Compound; Space group; Functional; abs. cross section per particle volume (small sphere in water, 400–700 nm) [μm²/μm³]; abs. cross section per particle volume (small sphere in water, 700–1350 nm) [μm²/μm³]
Ni2 Rh1 Te6; P-31m; r2SCAN+rVV10; 17; 4.5
SrMg3In2; C2/m; r²SCAN; 14; 4.8
ordered In1.5Ga0.5Sn; Cmmm; r²SCAN; 5.7; 1.9
Ir3 Si1 Zr2; R-3m; r²SCAN; 14; 4.4
Ir2 Mn1 Ru1; I4/mmm; r²SCAN; 7.0; 2.5
B4 Fe2 W1; Immm; r²SCAN; 12; 4.6
ZrPdPtZn; I-4m2; r²SCAN; 13; 4.4
Fe1 Ge1 Hf1; I4/mmm; r²SCAN; 16; 6.2
Au1 Pd1; P2/m; r²SCAN; 19; 5.1
Ba8 Pt3 Rh1; R-3m; r2SCAN+rVV10; 27; 12
Ga2 Pd1 Yb1; Cmcm; r²SCAN; 20; 5.7
Ba2SrIn2Bi4; C2/m; r2SCAN+rVV10; 11; 6.0
Ir; R-3m; r²SCAN; 7.3; 2.2
Bi2 Rh1 Y1; P4/nmm; r2SCAN+rVV10; 20; 5.1
Al3 Ir4 Ta1; P4/mmm; r²SCAN; 13; 8.1
Tb5Tl3; P63/mcm; r²SCAN; 21; 5.6
Hf2 Ru1 Zn1; P4/mmm; r²SCAN; 12; 3.5
Ag1 Sr1 Zn2; Pmn21; r²SCAN; 28; 3.1
Ag1 Ge1 Si2 Sr2; Fmmm; r²SCAN; 11; 5.3
Mg9 Y1 Zn2; I41/amd; r²SCAN; 11; 2.5
Ga2 La2 Pd1; C2/m; r²SCAN; 15; 4.2
Sc1 Zn1 Zr2; P4mm; r²SCAN; 16; 5.3
Al2 Rh3 Zn1; P4/mmm; r²SCAN; 17; 7.1
As1 La5 Te4; I4/mmm; r2SCAN+rVV10; 12; 23